RPBE gives the (10-13) surface of Hf2Zr3N4 (P-3m1) (remark: on (10−13)) a barrier to splitting gaseous CO in RPBE of 0.00 eV.